Calculated properties

At the PBEsol level, B diffusion along the coincidence interface of Ir(111) with Si-terminated 3C-SiC(111) (matched at 4:3 surface cells, rotated by 30°, SiC strained by 1.9% and 1.9%) (remark: the same calculation in r2SCAN missed its lab check; an idealized interface) shows a substitutional boron energy relative to the most stable boron state there of 1.42 eV and a ΔE(B_i) relative to the most stable B state there of 0.00 eV.